Computed values

r²SCAN on HSE06 geometries predicts that the point defect Ru_Zr in monoclinic zirconia (P2_1/c, no. 14) (charge 0, spin 1, about C1 symmetry, nucleus: Zr with 7 O at 2.06 to 2.30 Å, 3.34 Å from the atom with the most spin) has a Voronoi atomic spin population ρ of 0.002 electrons. ωB97M-V//r²SCAN+rVV10 gives the reaction Zr(OCH3)2* + F* + CH3OH(g) → Zr(OCH3)3* + HF(g) at a top Zr atom (originally bonded to 6 F) on (-111)-oriented β-ZrF4 surface (periodic surface cell, 1.80 nm² in area) (remark: not checked against measurements; a state may be metastable) a reaction energy ΔE for taking up the ligand of 0.37 eV. RPBE//rev-vdW-DF2 predicts that the reaction H2* → 2 H* on Al/Co-terminated CoAl(110) precovered with 3.3 N(CH3)2 per nm² (slab area 0.91 × 10⁻¹⁴ cm² per cell) (remark: not checked against measurements) has a ΔrE for separately adsorbed species of -1.21 eV. G0W0@ωB97X-D3(BJ)//ωB97X-D3(BJ) gives gaseous CH2Cl (name: chloromethyl radical) (remark: not checked against measurements) an ionisation energy of occupied level 7, counted from the highest, degenerate levels grouped of 21.0 eV, an ionisation energy of occupied level 8, counted from the highest, degenerate levels grouped of 22.0 eV and an ionisation energy of occupied level 9, counted from the highest, degenerate levels grouped of 27.1 eV. r²SCAN-D4//ωB97X-D3(BJ) predicts that the product complex of the gas-phase abstraction Ru(acac)2(CO)2 + OH → Ru(CH3C(O)CHC(CH2)O)(acac)(CO)2 + H2O (doublet; acac: acetylacetonate) (remark: not checked against measurements) has a ΔH_298 with respect to the isolated reactants of -136.9 kJ mol⁻¹. HSE06+D3(BJ) predicts that a near-interface Al-O bond in amorphous Al2O3/SnO(001) (0.4 Å into the amorphous Al2O3 from interface 1, total charge 0, reaction: Al-O + HF → Al-F + H-O) (remark: one path at one site in one model; the bonds that change differ from those named; an end point may not be fully relaxed; may include a change elsewhere in the stack; the path dips below its start; not checked against measurements) has an energy of the reaction-path starting point relative to the neutral site and HF at infinite separation of 0.03 eV. rev-vdW-DF2 predicts that N2H4(ads) → NH2NH(ads) + H(ads) on Mo(321) at a Cl precoverage of 7.2 nm⁻² (slab area 1.11 × 10⁻¹⁴ cm² per cell) (remark: this method missed its lab check on clean surfaces' barriers; any barrier to entering the layer is left out) has a transition-state energy referenced to the vapor-phase reactant of -1.15 eV. r²SCAN+rVV10 gives rock salt Zn0.67Mg0.33O with La on 8.33% of the cation sites and compensating vacancies on 4.17% of the cation sites (stress-free, one quasi-random Zn26Mg16La4O48 cell) an average Bader charge of Zn of 1.30 e, an average Bader charge of Mg of 1.75 e, an average Bader charge of La of 2.04 e and an average Bader charge of O of -1.46 e. HSE06 (partly with r²SCAN force constants) + T-matrix and Boltzmann transport gives the point defect C_Te in zinc-blende ZnTe (q = -2, n_def = 1 × 10²⁰ cm⁻³, no scattering by free carriers) (remark: the same calculation in r2SCAN missed its lab check on dopants that give free carriers; the defect's scattering is probably a little low) a phononic thermal conductivity kph at 200 K of 16.1 W m-1 K-1, a phononic thermal conductivity kph at 400 K of 8.97 W m-1 K-1 and a phononic thermal conductivity kph at 600 K of 5.98 W m-1 K-1. r2SCAN meta-GGA predicts that a Ca_Hf-S_O pair in baddeleyite-type hafnium oxide (net charge +2, at the O lattice position having 3 Hf atoms 2.04 to 2.14 Å away) has a 2-atom average of the O net atomic charge (Bader) at 3.2 Å from the defect center of -1.32 e, a Q_Hf (Bader, single atom at r = 3.3 Å from the defect centre) of 2.58 e, a Q_O (Bader, single atom at r = 3.4 Å from the defect centre) of -1.32 e, a Q_Hf (Bader, single atom at r = 3.4 Å from the defect centre) of 2.59 e, a Q_O (Bader, single atom at r = 3.5 Å from the defect centre) of -1.36 e and a Q_Hf (Bader, single atom at r = 3.8 Å from the defect centre) of 2.60 e. RPBE//r²SCAN+rVV10 gives the reaction O-Ni(iPr-amd)* + H2 → O-NiH* + HiPr-amd (co-reactant's ligand exchange; following O-H* + Ni(iPr-amd)2 → O-Ni(iPr-amd)* + HiPr-amd; the grafted Ni is bonded to one O and one OH of the surface; iPr-amd = N,N'-diisopropylacetamidinato) on OH-terminated α-cristobalite SiO2(101), 4.9 single SiOH/nm² (slab model with a 1.63 nm² lateral cell) (remark: not checked against measurements; the reference surface isn't in its lowest form; the reference surface relaxed to a lower form) a reaction energy ΔE, separated reactants → separated products of 0.48 eV, an energy of reaction from isolated reactants to adsorbed products, before any product desorbs of -0.54 eV and an energy cost of desorbing the gaseous product from the surface of 1.02 eV. r2SCAN meta-GGA gives vanadium at an interstitial site in molybdenum mononitride (Pnma, no. 62) a QTAIM atomic charge q(V) of 1.14 e, a μ(V) of 0 μ_B, a defect relaxation volume of 15.2 Å^3, a d_min(V-N) of 1.87 Å and a d_min(V-Mo) of 2.35 Å. HSE06 hybrid DFT predicts that a Ge vacancy near the interface of SiO2 on Ge(001) (2.0 Å into the Ge from interface 1, at a site bonded to 4 Ge) (remark: one site in one model; not converged with the cell's size; this method missed its lab check) has an effective Hubbard correlation energy U of the defect at charge -1 of -0.05 eV, an effective Hubbard correlation energy U of the defect at charge -2 of 0.94 eV and an effective Hubbard correlation energy U of the defect at charge -3 of 0.12 eV. r²SCAN on HSE06 geometries gives B on Si's site next to a vacancy of O in HfSiO4 (I41/amd) (charge 0, spin 1/2, about Cs symmetry, nucleus: O with 1 Si at 1.63 Å and 2 Hf at 2.10 to 2.26 Å, 2.1 Å from the atom with the most spin) (remark: in a test radical the isotropic part was over 25% off the all-electron value) an isotropic hyperfine parameter a for ¹⁷O of -27.1 MHz and an electron–nuclear dipolar coupling constant T for ¹⁷O (A∥ = A_iso + 2T) of -1.43 MHz. HSE06 hybrid DFT predicts that an As_Ge-C_Ge pair in alpha-germanium (net magnetization 1 μB (q = 0), 0 μB (q = -1)) (remark: the pair isn't bound at some charges; such values missed their lab check) has a photoluminescence linewidth at 0 K for recombination of a valence-band hole with the defect in charge state -1 of 0.13 eV. PBEsol ΔSCF on r²SCAN+rVV10 geometries predicts that a surface Al atom (bonded to 3 O, and to O of the adsorbate; 0.6 Å below the adsorbate-free surface's top heavy atom) beside reacted MeOH (split into CH3O (on Al) and H (on O)) on bare a-Al2O3 surface (θ = 0.90 nm⁻²) (remark: one small patch, and a learned potential made the glass; other products may be lower) has an Al 2p3/2 core-level shift with respect to the substrate line of 0.06 eV. PBE0-D3(BJ)/SMD//B3LYP-D4 gives Si–O scission in Si(OH)2F-OH by H2F3⁻(aq) (explicit solvation by 3 further H2O, 1 mol dm⁻³ etchant, by an associative mechanism) (remark: this method missed its lab check; the change with temperature is unreliable) a per-bond log10 TST rate (rate in s⁻¹) for 1 M etchant at T = 80 °C of 6.1. LAK on r²SCAN geometries predicts that an O atom (bonded to 3 In and 1 Zn at 2.09 to 2.33 Å) in amorphous In-Ga-Zn-O (In:Ga:Zn = 10:1:1) (pristine, quenched model 5) (remark: such values missed their lab check; a learned potential made the glass) has an electric quadrupole coupling constant C_Q of the O-17 nucleus of -4.20 MHz. TASK gives a Ga vacancy near the interface of Si3N4 on polar Al0.25Ga0.75N (3.2 Å into the Al0.25Ga0.75N from interface 1, the metal face, (0001), of Al0.25Ga0.75N against Si3N4, site bonded to 4 N) (remark: one site in one model; the same calculation in HSE06 missed its lab check) an effective Hubbard correlation energy U of the defect at charge -1 of 0.33 eV and an effective Hubbard correlation energy U of the defect at charge -2 of 0.47 eV. RPBE ΔSCF on r²SCAN+rVV10 geometries predicts that an N atom (bonded to N and O, and to Cu of the surface) of intact adsorbed N2O on bare Cu(100) (coverage 0.99 per nm²) (remark: at best metastable, as a reacted form is lower) has a binding energy of the N 1s photoemission line (zero at the Fermi level, calibrated using one measured line) of 399.77 eV. r2SCAN meta-GGA gives the point defect Co_i in 3C-silicon carbide (at the lowest point of the migration energy curve) (remark: not checked against measurements) a lowest diagonal component of the elastic dipole tensor in its principal axes, for charge state +1 and a Fermi level at the valence band edge (positive if it swells the crystal) of 13.6 eV, an intermediate principal double-force moment of the defect (elastic dipole, positive = expansive), charge +1, Fermi level at the top of the valence band of 13.6 eV and a maximum eigenvalue of the elastic dipole tensor Pij for q = +1 and EF = E_VBM (positive = expansive) of 13.9 eV. rev-vdW-DF2//r²SCAN+rVV10 predicts that the reaction O-TaCl4* + H2O → O-TaCl3(OH)* + HCl (co-reactant's ligand exchange; following O-H* + TaCl5 → O-TaCl4* + HCl; the grafted Ta is bonded to one O of the surface; one surface proton has also moved) on amorphous Ta2O5 with 4.7 OH per nm² (1.27 nm² cell) (remark: r2SCAN+rVV10 missed its lab check on barriers; one patch of a glass that a learned potential made; the barrier may be largely the molecule's release from another site; the reference surface relaxed to a lower form) has a forward barrier from the adsorbed state of 0.88 eV, a transition-state energy relative to the separated reactants of 0.02 eV, an E(TS) − E(adsorbed products) of 0.15 eV and an overall Ea (max. rise from any state to a later state, incl. desorption) of 1.19 eV. rev-vdW-DF2 gives CH2CH(CH2)NH adsorbed on the (100) facet of NiAl with Al as the terminating layer a shortest adsorbate-to-substrate C–Al bond distance of 2.03 Å, a shortest adsorbate-to-substrate N–Al bond distance of 2.00 Å, an adsorbate C–C bond length of 1.53 Å and a d_C–N of the adsorbed species of 1.53 Å. HSE06 ΔSCF gives an O atom (bonded to 3 Hf at 2.15 to 2.60 Å and 1 In at 2.18 Å; 2.3 Å from the defect's centre; 0.4 Å into the amorphous HfO2 from the interface) at an O vacancy (charge +2; at the interface) in a stack of amorphous HfO2 film on amorphous In2O3 (remark: atoms' shifts narrowly missed their lab check; one small model of the interface; includes a wider rearrangement of the stack; includes this model's interface dipole) an O 1s binding energy shift relative to the average inside the defect-free amorphous In2O3 of 0.39 eV. r2SCAN meta-GGA predicts that an O atom (bonded to 2 Ga and 1 Zn; 3.84 Å from the defect) at interstitial H (charge +1; as a hydroxyl; nearest metals Zn at 2.3 Å, Zn at 2.4 Å, Ga at 2.5 Å, Zn at 2.8 Å and Zn at 3.0 Å) in amorphous Ga-Zn mixed oxide with a molar Ga-to-Zn ratio of 1:2 (remark: not checked against measurements; a learned potential made the glass; without the cell's charged background, about 0.2 eV higher per unit of positive charge; with the core hole its sign may differ) has an O 1s binding energy shift in the initial-state approximation, relative to the O mean in the pristine film of 0.20 eV and a change in the atom's initial-state O 1s binding energy on introducing the defect of -0.06 eV. collision-limit rate theory on r²SCAN-D4//ωB97X-D3(BJ) predicts that the ligand redistribution ZrF4(g) + GeH4(g) → ZrHF3(g) + GeH3F(g) (remark: not checked against measurements; no saddle was found, and the real rate may be far lower) has a log10 of an upper limit on the rate constant (cm³ molecule⁻¹ s⁻¹) at 100 °C in the high-pressure limit of -32.5, a log10 of an upper limit on the rate constant (cm³ molecule⁻¹ s⁻¹) at 200 °C in the high-pressure limit of -27.3, a log10 of an upper limit on the rate constant (cm³ molecule⁻¹ s⁻¹) at 300 °C in the high-pressure limit of -23.9 and a log10 of an upper limit on the rate constant (cm³ molecule⁻¹ s⁻¹) at 400 °C in the high-pressure limit of -21.5. RPBE//rev-vdW-DF2 predicts that the reaction Al(C2H5)2(Cp)* → Al(C2H5)2* + (Cp)* on Al-terminated RuAl(100) (remark: an adsorbate's ring lies on the surface, and has nearly left its metal) has an activation barrier relative to the adsorbed reactant of 0.37 eV. LAK on r²SCAN geometries predicts that an In atom (bonded to 5 O; 3.16 Å from the defect) at interstitial H (charge -1; as a hydroxyl; nearest metals Ga at 2.5 Å, Ga at 2.6 Å, In at 2.7 Å, In at 3.2 Å and Ga at 3.2 Å) in amorphous In-Ga mixed oxide with a molar In-to-Ga ratio of 1:2 (remark: such values missed their lab check, which had only other elements; a learned potential made the glass; metals trap two of the electrons, and in HSE06 such forms are almost never as stable as charge +1) has an indium-115 quadrupolar coupling C_Q of 238 MHz. PBEsol on HSE06 geometries predicts that a Ge_Ga-Zn_Ga pair in monoclinic gallium oxide (net charge +1, electron spin 1/2, host Ga sites with 4 bonds to O averaging 1.84 Å and 4 averaging 1.84 Å, symmetry close to C1) has a summed spin population Σρ(Ga) of -0.01 electrons, a summed spin population Σρ(Ge) of 0.00 electrons, a summed spin population Σρ(O) of 1.00 electrons and a summed spin population Σρ(Zn) of 0.02 electrons. ωB97M-V/C-PCM//B3LYP-D4 gives the aqueous cleavage of the Si-O bond of Si(OH)2-O in the ring Si(OH)2O(SiH2O)3 (a cluster model of SiO2) by HO2⁻ (keeping its O-O bond) (3 further explicit waters, etchant at 1 mol/L, associative path) (remark: this method missed its lab check) an overall free-energy barrier ΔG‡ (25 °C, largest climb from the reactants or any earlier minimum) of 56.8 kJ mol⁻¹ and a per-bond log10 TST rate (rate in s⁻¹) for 1 M etchant at T = 25 °C of 2.8. r2SCAN meta-GGA predicts that an N vacancy with added OH near the interface of Si3N4 on the polar faces of GaN (depth 1.2 Å in a-Si3N4 from interface 1 with the Ga face (0001) of GaN) (remark: one site in one model; the passivant doesn't stay bonded at the defect; not checked against measurements) has an Eb (positive if bound) relative to an isolated OH radical at fixed charge +2 of 7.65 eV, an Eb (positive if bound) relative to an isolated OH radical at fixed charge +1 of 5.55 eV, an Eb (positive if bound) relative to an isolated OH radical at fixed charge 0 of 6.27 eV, an Eb (positive = bound) vs. free OH radical, EF = E_VBM of GaN of 7.15 eV, an E_bind (gas-phase OH radical reference, >0 = bound), EF at midgap of GaN of 6.46 eV and an E_bind (> 0 for bound) with respect to free OH•, EF at CBM(GaN) of 6.21 eV. RPBE//rev-vdW-DF2 predicts that the reaction Si2Cl6* → 2 SiCl3* on Si-terminated C54-TiSi2(111) precovered with 8.8 Si per nm² (slab area 1.36 × 10⁻¹⁴ cm² per cell) (remark: DFT didn't follow the whole path) has an Ea of the reverse step, with the products adsorbed apart as the reference of 2.55 eV and a transition-state energy referenced to the vapor-phase reactant of 2.05 eV.